Computed values

Formula & Space group & System & Functional & Remark & Result \\
\hline
cubic gallium(III) arsenide & - & C_i defect, charge 0, spin 1, about Cs symmetry, nucleus: Ga with 4 As at 2.41 to 2.44 Å, 3.52 Å from the atom with the most spin, mean of 2 alike & r²SCAN on HSE06 geometries & - & spin density integrated over the atom's Voronoi cell 0.043 electrons \\
zincblende SiGe & - & C_Si-V_Si pair, an ordered alloy, charge +1, spin 1/2, about Cs symmetry, nucleus: Ge with 3 Si at 2.40 to 2.43 Å, 4.16 Å from the atom with the most spin & HSE & sensitive to the k-mesh; the isotropic part lacks core polarization & ⁷³Ge Fermi contact hyperfine interaction -72.9 MHz; b(⁷³Ge) (hyperfine tensor with A∥ = a + 2b) -9.41 MHz \\
gas-phase reaction Al(CH2CHCH2)(CH3)2 → Al(CH2CHCH2)(CH3) + CH3 & - & - & a collision-limit estimate on PBE0-D3(BJ) with Lindemann falloff & not checked against measurements & log10 of the upper limit to the rate constant in s⁻¹ at 300 °C in 100 Pa of N2 -11.1 \\
hydroxylated β-Ga2O3(010) (initially 5.8 terminal and 5.8 bridging OH/nm²) with 2.9 OH/nm² replaced by F & - & surface unit cell of 1.37 nm² & r²SCAN+rVV10 & - & E_HOMO of the slab's top half (vs. vacuum level) -7.64 eV; E_CBM − E_vac for the slab's top half -4.20 eV \\
lone Ti atom on a substrate-free pristine 1T-HfS2 single layer & - & - & rev-vdW-DF2 on r²SCAN+rVV10 geometries & the same calculation in r2SCAN+rVV10 missed its lab check; may not be converged & binding strength at the deepest site, measured from the isolated atom (positive if bound) 4.70 eV; relative energy of the permeation transition state (reference: isolated atom) -1.87 eV \\
zincblende silicon carbide & - & Cd_C defect, defect charge +4, conc. 1E20 cm-3, temp. 300 K, relaxation-time approx., w/o free-carrier scattering & HSE06 (partly with r²SCAN force constants) + T-matrix and Boltzmann transport & the same calculation in r2SCAN missed its lab check on dopants that give free carriers; the defect's scattering is probably a little low; from a small supercell, whose images affect the defect strongly; rough, as an atom is too loosely held to be harmonic & phonon frequency at 50% cumulative lattice thermal conductivity 4.5 THz; phonon mean-free-path threshold below which 50% of heat conduction occurs 360 nm \\
otherwise H-covered Ge(110) & - & band of the Ge-P stretch of PH2 bonded to Ge (mixed with the motion of the slab's own bonds; one mode per cell) at the reacting site after the step PH3(g) → PH2* + H* (at two bonded surface atoms (bare Ge and bare Ge)), 1.4 nm² cell & r²SCAN+rVV10 & the product may have lower forms & harmonic wavenumber 338 cm^-1; harmonic freq. (deuterated, H → D) 330 cm^-1 \\
IGZO & P2/m & V_O-V_Zn pair, Ga and Zn ordered in rows, charge +1, spin 1/2, on the O site with 2 Ga and 2 Zn at a mean 1.99 Å, about C1 symmetry, nucleus: In with 6 O at 2.13 to 2.21 Å, 2.21 Å from the atom with the most spin & HSE & the isotropic part lacks core polarization & indium-115 isotropic HFC constant -125 MHz; anisotropic ¹¹⁵In hyperfine interaction constant b (A∥ = a + 2b) -1.30 MHz \\
gaseous methylhydrazine (MeNHNH2) & - & N atom (bonded to 2 H and N), molecule in vacuo & r²SCAN ΔSCF on r²SCAN+rVV10 geometries & - & N 1s binding energy (referenced to the vacuum level, calibrated to one measured line) 405.69 eV; N 1s chemical shift referenced to the nitrogen atom bonded to 3 H in the free NH3 molecule 0.17 eV; N 1s binding-energy shift excluding final-state relaxation, relative to N coordinated to 3 H in gaseous NH3 0.77 eV; N 1s BE shift due to final-state effects, referenced to N with 3 bonded H neighbors in NH3 vapor -0.60 eV \\
adsorption layer of CHC on the (210) facet of TiSi (silicon termination, cell edges b < c < a) & - & 0.97 nm² surface supercell & r²SCAN+rVV10//rev-vdW-DF2 & not checked against measurements; the surface itself rearranges; lies above a mixture of thinner and denser layers in rev-vdW-DF2 & adsorbate formation energy averaged over the layer, 5.1 nm⁻², with chemical potentials set by CH4(g) and H2(g) 3.38 eV \\
amorphous In-Ga oxide (In:Ga = 1:1) & - & Ga atom (bonded to 4 O at 1.85 to 1.89 Å), defect-free, quenched sample 3 & LAK on r²SCAN geometries & such values missed their lab check; a learned potential made the glass & gallium-71 quadrupolar coupling C_Q 10.0 MHz \\
interstitial H at the coincidence interface of B20 CoSi(001) with TiN(001) & - & area per solute 0.77 nm², supercell with 4:9 surface cells, rotation angle 0°, in-plane strains in TiN of -2.4% and -2.4% & r²SCAN & this method missed its lab check; an idealized interface, with no sites tried inside the TiN; the host has moments that may be an artifact; the interface was relaxed in a higher electronic state & Rice-Wang change in work of separation per solute atom, solute on the CoSi fracture surface (negative if embrittling) -0.56 eV; W_sep(segregated) − W_sep(clean) per unit area, solute on the CoSi fracture surface -0.12 J m⁻² \\
clean (100)-oriented TiN surface & - & reaction C6H6N* + H2O → aniline + OH* at a full inhibitor layer of aniline (bound by aniline → C6H6N* + ½ H2; 4.5 per nm²), 1.78 nm² supercell, gas pressure 10 Pa & transition-state theory on r²SCAN+rVV10 & this method missed its lab check on layers' densities and losses & Arrhenius E_a of the reaction from the adsorbed state at 250 °C 0.07 eV; base-10 logarithm of the Arrhenius A factor for reaction from the adsorbed precursor state in s⁻¹ at 250 °C 12.8; log10 of the rate constant from the adsorbed state in s⁻¹ at 250 °C 12.0; lg(k_rev/s⁻¹), T = 250 °C 10.7; −k_B d ln k_des/d(1/T) of the gaseous product at 250 °C 1.62 eV; log10 of the pre-exponential of the product desorption step in s⁻¹ at 250 °C 18.6 \\
amorphous SnO2 & - & - & r²SCAN on r²SCAN+rVV10 cells & a learned potential made the glass & static dielectric constant 14.66; electronic dielectric constant 4.26 \\
polar Pca2₁ ZrO2 containing In on 6.25% of cation sites together with compensating O-site vacancies on 1.56% of O sites & - & fully relaxed, one Zr30In2O63 SQS, uniform shift-across (SA) switching path through Pbcm, O passing through the cation planes & GGA-PBEsol & not checked against measurements & barrier height for polarization switching 147.4 meV per formula unit; relative energy of the reversed state (initial state = 0, dopants not redistributed) 10.9 meV per formula unit; ½ΔP on switching, c-axis component 67.0 μC/cm2 \\
Br/Ru(0001) with 5.3 Br atoms nm⁻² adsorbed on the originally clean surface & - & surface unit cell of 0.76 nm² & r²SCAN+rVV10 & this method missed its lab check on level shifts & vacuum level relative to the Fermi level 4.62 eV; work-function difference, modified minus unmodified surface -0.46 eV \\
zircon-type hafnium orthosilicate & - & V_O-V_O pair, charge-state-specific ground-state geometry & DD-r²SCAN & not checked against measurements & lowest eigenvalue of the elastic dipole tensor in charge state +4, with the Fermi level at the VBM (positive for lattice expansion) 0.9 eV; elastic dipole P_mid (intermediate eigenvalue, positive for outward expansion of the crystal), charge +4, E_F = VBM 6.4 eV; elastic dipole tensor, max. principal value (q = +4, E_F at VBM, > 0 for expansion) 15.9 eV \\
monoclinic HfO2 & P21/c & Si on Hf's site next to a vacancy of Hf, charge -4, C1 symmetry, local vibrational mode: the 2nd highest of 3, mainly a stretch of O-Si & r²SCAN & its lab check passed, but had no case like this & harmonic wavenumber 1033 cm^-1; harmonic vibrational frequency with silicon-30 substituted for the defect's silicon-28 atom 1028 cm^-1 \\
CH2CH2CH2CH2CHCH ring adsorbed on Ir(211) & - & - & rev-vdW-DF2 & - & nearest surface Ir distance from adsorbate C 2.13 Å; nearest surface Ir distance from adsorbate H 1.91 Å; r(C–H) within the adsorbate 1.17 Å; longest intra-adsorbate C-C bond length 1.53 Å \\
Ruddlesden-Popper Sr3Ti2O7 with 2 Al for Ti and 1 O vacancy in 2 formula units & - & lowest arrangement found, stress-free, space group Cmmm, the ideal Ruddlesden-Popper cell's axes a ≤ b & GGA-PBEsol & the same calculation in r2SCAN+rVV10 missed its lab check & soft-mode frequency along the a axis 174 cm^-1; b-axis soft-mode frequency 174 cm^-1; soft-mode frequency along the c axis 193 cm^-1; soft-mode dielectric strength normalised to the sum over all polar phonons (E ∥ a) 0.12; soft-mode fraction of the ionic dielectric constant along b 0.12; fractional soft-mode contribution to ε_ion along c 0.41 \\
niobium metal & Im-3m & Ga_Nb-V_Nb pair, in the lowest-lying minimum on its diffusion path & RPBE & the same calculation in PBEsol missed its lab check & V_rel -11.0 Å³ \\
bare Cu(111) & - & reaction toluidine → C7H8N* + H* (by C-H scission; toluidine = p-toluidine), 0.88 nm² cell & rev-vdW-DF2//r²SCAN+rVV10 & r2SCAN+rVV10 missed its lab check on barriers & ΔE‡ (from the adsorbed state) 1.42 eV; apparent barrier (transition state vs. separated reactants) 0.44 eV \\
adsorbate layer of (CH3)3CN on NbSi2(10-12) with Si termination & - & 1.53 nm² surface supercell & RPBE//rev-vdW-DF2 & not checked against measurements & Ē_f per adsorbate (θ = 0.7 nm⁻², zero of energy: CH4(g), NH3(g), H2(g)) 3.46 eV; Ē_f per adsorbate (θ = 1.3 nm⁻², zero of energy: CH4(g), NH3(g), H2(g)) 3.45 eV; Ē_f per adsorbate (θ = 2.0 nm⁻², zero of energy: CH4(g), NH3(g), H2(g)) 3.56 eV; Ē_f per adsorbate (θ = 2.6 nm⁻², zero of energy: CH4(g), NH3(g), H2(g)) 3.64 eV; Ē_f per adsorbate (θ = 3.3 nm⁻², zero of energy: CH4(g), NH3(g), H2(g)) 3.96 eV; Ē_f per adsorbate (θ = 3.9 nm⁻², zero of energy: CH4(g), NH3(g), H2(g)) 4.37 eV \\
bare Si(100), with buckled dimers (p(2×2)) & - & O atom (bonded to C, and to Si of the surface; O-C 1.31 Å, O-surface Si 1.83 Å) of intact adsorbed W(CO)6, coverage 0.85 per nm² & r²SCAN+rVV10 & at best metastable, as a reacted form is lower & height above the topmost non-hydrogen atom of the adsorbate-free surface 1.3 Å \\
fluorinated α-Al2O3 (0001) surface with an F coverage of 10.2 nm⁻² & - & reaction Al* + 3 F* + 3 Sn(acac)2(g) → Al vacancy + Al(acac)3(g) + 3 SnF(acac)(g) at a top Al atom (originally bonded to 3 F and 3 O), rebuilt surface structure, A_cell = 1.37 nm² & HSE06-D3(BJ)//r²SCAN+rVV10 & r2SCAN+rVV10 missed its lab check on which materials etch; the starting site has a lower form; the surface has many rebuilt forms, and lower ones may exist & energy of the overall reaction per atom removed 2.68 eV \\
gas-phase electron–BiOCl collision process yielding the BiO⁺ fragment ion, a neutral Cl atom and 2 free electrons & - & - & ωB97M-V//ωB97X-D3(BJ) & not checked against measurements & thermochemical reaction threshold ΔE(0 K) 11.10 eV \\
Mo & Im-3m & free-standing 1.78 nm thick (110) film, 8 atomic layers, with 7.1 H atoms/nm² adsorbed in an ordered layer on the top face, 300 K, current along [1-1-1], by projection on atomic spheres & r²SCAN & - & ballistic conductance projected onto layer 6 from the top, normalized to the total 10.8 %; ballistic conductance projected onto layer 7 from the top, normalized to the total 10.1 %; ballistic conductance projected onto layer 8 from the top, normalized to the total 19.3 % \\
In2Au2Sr & Pnma & structure optimized with r2SCAN, axes chosen so that c > a > b & HSE & - & ⟨v_F⟩ 6.86 ×10⁵ m/s \\
bare Pt(111) & - & reaction MoOCl4 → MoOCl3* + Cl*, 1.07 nm² cell & optB88-vdW//r²SCAN+rVV10 & not checked against measurements; its electronic state is in doubt & reaction energy to the adsorbed products, relative to the separated reactants -2.05 eV \\
Cl⁺ fragment ion production via e⁻ + SiHClBr2 → SiHBr2 + Cl⁺ + 2e⁻ in the gas phase & - & - & CCSD(T)//ωB97X-D3(BJ) & not checked against measurements & thermochemical reaction threshold ΔE(0 K) 17.51 eV \\
amorphous Si3N4 surface with 4.3 NH2 nm⁻² and 4.3 NH nm⁻² & - & reaction [CH2O3S]H* + RuO4 → [CH2O3S]ORuO2(OH)* at a full inhibitor layer of methanesulfonic acid (bound by MeSO3H + NH2* → CH3SO3* + NH3; 3.4 per nm²), 1.16 nm² supercell, gas pressure 10 Pa & transition-state theory on HSE06-D3(BJ)//r²SCAN+rVV10 & not checked against measurements; an unconfirmed saddle; its edge-sharing tetrahedra may be unusually reactive; one patch of a glass that a learned potential made; the slab has a lower form; with estimated vibrations & log10 of the net rate per site in s⁻¹ at 150 °C, ignoring competing reactions -13.4; log10 of the net rate per site in s⁻¹ at 250 °C, ignoring competing reactions -10.9; log10 of the net rate per site in s⁻¹ at 350 °C, ignoring competing reactions -9.1 \\
the gas-phase dissociation InBr3 → InBr2 + Br & - & - & ωB97M-V//ωB97X-D3(BJ) & not checked against measurements & dissociation energy at 0 K 3.10 eV \\